Task: estimate the LDA result for Pt2ZnGa2 [P-3m1].
Answer: density of states N(E) averaged over approximately EF ± 0.2 eV 0.294 states/eV per atom

Q: What does WC give for Sc2Co3Ga [R-3m]?
A: The density of states N(E) averaged over approximately EF ± 0.2 eV is 1.200 states/eV per atom.

Task: estimate the r2SCAN result for K1 Ni2 Se2 [I4/mmm].
Answer: density of states N(E) averaged over approximately EF ± 0.2 eV 1.117 states/eV per atom, direction-averaged Drude plasma frequency 3.311 eV, basal-plane Drude plasma energy ħω_p 3.709 eV, Drude plasma frequency for light polarized along c 2.321 eV, ρ × λ (directional average) 13.17 10⁻¹⁶ Ω m² and basal-plane resistivity scaling figure of merit (ρ0λ) 10.28 10⁻¹⁶ Ω m²

Task: estimate the LDA result for P1 Rh4 Si1 [R3̄m].
Answer: density of states N(E) averaged over approximately EF ± 0.2 eV 0.499 states/eV per atom

Q: What does r2SCAN give for Mg1 Rh3 Zr2 [P4/mmm] (in the unit cell of MgTi₂Rh₃)?
A: The density of states N(E) averaged over approximately EF ± 0.2 eV is 0.593 states/eV per atom, the direction-averaged Drude plasma frequency is 4.423 eV, the basal-plane Drude plasma energy ħω_p is 4.298 eV, the Drude plasma frequency for light polarized along c is 4.662 eV, the ρ × λ (directional average) is 12.08 10⁻¹⁶ Ω m² and the basal-plane resistivity scaling figure of merit (ρ0λ) is 12.62 10⁻¹⁶ Ω m².

Q: What does HISS give for Sc2 Te1 [I4/mmm]?
A: The density of states N(E) averaged over approximately EF ± 0.2 eV is 0.740 states/eV per atom.

Task: estimate the r2SCAN result for Co2 N1 [Pnnm] ([010], [100] shear strain component = +5.4%).
Answer: density of states N(E) averaged over approximately EF ± 0.2 eV 0.792 states/eV per atom, strain energy 12.34 meV atom⁻¹ and shearing stress (τ) 8.256 GPa

Q: What does sX-LDA give for Ag1 Ga2 Zr1 [P4/mmm] (+1.5% isotropic strain within the (001) plane)?
A: The density of states N(E) averaged over approximately EF ± 0.2 eV is 0.295 states/eV per atom and the average vF is 7.450 10⁵ m/s.

Task: estimate the PBEsol result for Au1 Ba4 Ga1 [P4/mmm] (remark: doubtful).
Answer: density of states N(E) averaged over approximately EF ± 0.2 eV 1.053 states/eV per atom

Task: estimate the rev-vdW-DF2 result for Ge1 Si3 Ta1 W1 [P4mm] (-0.8% isotropic strain within the (100) plane).
Answer: density of states N(E) averaged over approximately EF ± 0.2 eV 0.223 states/eV per atom

Q: What does HISS give for Co1 Si1 V1 [P6̄2m]?
A: The density of states N(E) averaged over approximately EF ± 0.2 eV is 0.091 states/eV per atom, the spin polarization ratio near the Fermi energy is 4.66 % and the highest spin magnetic moment among all atomic sites is 1.590 μB.

Q: What does optB88-vdW give for NiCuSb2 [P-3m1] (+1% biaxial strain in the (11-20) plane)?
A: The density of states N(E) averaged over approximately EF ± 0.2 eV is 0.381 states/eV per atom and the average vF is 7.348 10⁵ m/s.

Task: estimate the r2SCAN result for Ga2 Y1 Zn2 [I4/mmm].
Answer: density of states N(E) averaged over approximately EF ± 0.2 eV 0.239 states/eV per atom

Q: What does AM05 give for Be1 Mn3 Te4 [P3m1] (remark: not the ground state)?
A: The density of states N(E) averaged over approximately EF ± 0.2 eV is 0.570 states/eV per atom, the spin polarization ratio near the Fermi energy is -86.24 % and the highest spin magnetic moment among all atomic sites is 4.305 μB.

Task: estimate the r²SCAN+rVV10 result for L12 TiPd₃ (+0.75% isotropic strain within the (111) plane) (remark: doubtful: the average over energy may be far from the value at the Fermi level itself, and can even change the other way).
Answer: density of states N(E) averaged over approximately EF ± 0.2 eV 0.496 states/eV per atom

Q: What does LDA give for Al1 Ni2 [Cmc2₁] (at 5 gigapascals)?
A: The density of states N(E) averaged over approximately EF ± 0.2 eV is 0.696 states/eV per atom.

Q: What does GAM give for B4 W3 Zr1 [Pmm2]?
A: The density of states N(E) averaged over approximately EF ± 0.2 eV is 0.328 states/eV per atom.

Task: estimate the PBEsol+SOC result for BaIn2Ga2 [I4/mmm] (+2.4% biaxial strain in the (110) plane).
Answer: density of states N(E) averaged over approximately EF ± 0.2 eV 0.300 states/eV per atom

Q: What does HSE06 give for delta-NbNi₃ (-1.6% isotropic strain within the (010) plane)?
A: The density of states N(E) averaged over approximately EF ± 0.2 eV is 0.409 states/eV per atom, the strain energy is 8.569 meV atom⁻¹ and the average in-plane stress (σxx + σyy)/2 (tensile > 0) is -7.144 GPa.

Task: estimate the r2SCAN result for Cu1 Nb1 Ru1 W1 [P2/m].
Answer: density of states N(E) averaged over approximately EF ± 0.2 eV 0.637 states/eV per atom, average vF 4.860 10⁵ m/s, direction-averaged Drude plasma frequency 5.859 eV and ρ × λ (directional average) 8.584 10⁻¹⁶ Ω m²

Task: estimate the r2SCAN result for In1 La7 [Fm3̄m] (+4.5% axial strain along [110] at fixed cross-section).
Answer: density of states N(E) averaged over approximately EF ± 0.2 eV 1.425 states/eV per atom, strain energy 10.46 meV atom⁻¹ and uniaxial stress σ (positive in tension) 2.061 GPa

Q: What does rVV10 give for Ga1 Sb1 Sn1 Te4 [R3m]?
A: The density of states N(E) averaged over approximately EF ± 0.2 eV is 0.444 states/eV per atom.

Task: estimate the PBEsol result for As1 Ga2 Sb1 [R3̄m].
Answer: density of states N(E) averaged over approximately EF ± 0.2 eV 0.452 states/eV per atom, average vF 9.724 10⁵ m/s, GH 24.29 GPa, Young's modulus (Voigt–Reuss–Hill average) 65.48 GPa, C11 106.9 GPa and C12 52.02 GPa

Q: What does HSEsol give for B33 NiTi [Cmcm] (-1% biaxial strain in the (001) plane)?
A: The density of states N(E) averaged over approximately EF ± 0.2 eV is 0.240 states/eV per atom, the average vF is 4.070 10⁵ m/s, the strain energy is 1.700 meV atom⁻¹ and the average in-plane stress (σxx + σyy)/2 (tensile > 0) is -2.408 GPa.

Task: estimate the TM result for In3Li [Pm-3m] (on the lattice of In3Ga) (remark: doubtful: the k-mesh, or the interpolation on it, may be too coarse).
Answer: density of states N(E) averaged over approximately EF ± 0.2 eV 0.441 states/eV per atom and average vF 10.80 10⁵ m/s

Q: What does HSE06 give for Al1 La1 Sn1 [P6̄m2]?
A: The density of states N(E) averaged over approximately EF ± 0.2 eV is 0.127 states/eV per atom.

Q: What does LDA give for L12 PdCu₃ [Pm3̄m] (at 3 gigapascals)?
A: The density of states N(E) averaged over approximately EF ± 0.2 eV is 0.371 states/eV per atom and the average vF is 7.063 10⁵ m/s.

Q: What does PBEsol give for Ti1 Y1 Zr1 [P3m1] (in the unit cell of YScZr)?
A: The density of states N(E) averaged over approximately EF ± 0.2 eV is 1.827 states/eV per atom, the average vF is 2.200 10⁵ m/s, the direction-averaged Drude plasma frequency is 3.451 eV, the basal-plane Drude plasma energy ħω_p is 3.647 eV, the Drude plasma frequency for light polarized along c is 3.021 eV and the ρ × λ (directional average) is 10.81 10⁻¹⁶ Ω m².

Task: estimate the MS-PBEl result for C1 Ga1 V2 [P6₃/mmc].
Answer: density of states N(E) averaged over approximately EF ± 0.2 eV 0.581 states/eV per atom

Task: estimate the r2SCAN result for Ca2PdNiZn [Imm2] (+1.5% biaxial strain in the (001) plane).
Answer: density of states N(E) averaged over approximately EF ± 0.2 eV 0.463 states/eV per atom, strain energy 2.545 meV atom⁻¹ and average in-plane stress (σxx + σyy)/2 (tensile > 0) 1.440 GPa

Q: What does PBEsol give for TiHfZr2 [P4/mmm] (on the lattice of ScHfZr2)?
A: The density of states N(E) averaged over approximately EF ± 0.2 eV is 1.704 states/eV per atom, the average vF is 3.495 10⁵ m/s, the direction-averaged Drude plasma frequency is 5.686 eV, the basal-plane Drude plasma energy ħω_p is 5.744 eV, the Drude plasma frequency for light polarized along c is 5.570 eV and the ρ × λ (directional average) is 6.314 10⁻¹⁶ Ω m².

Q: What does PBEsol give for Cu1 Sc1 Si1 [P6₃/mmc] (-0.8% isotropic strain within the (0001) plane)?
A: The density of states N(E) averaged over approximately EF ± 0.2 eV is 0.466 states/eV per atom, the strain energy is 1.733 meV atom⁻¹ and the average in-plane stress (σxx + σyy)/2 (tensile > 0) is -2.145 GPa.